Calculated properties

RbGaS$_3$ [P2$_1$/c, #14] was studied in r2SCAN+rVV10, where its ΔH$_f$ equals -1.0 eV/atom.
Ca2Mn3O8 [C2/m] was studied in r2SCAN+U+rVV10, where its ΔH$_f$ equals -2.4 eV/atom.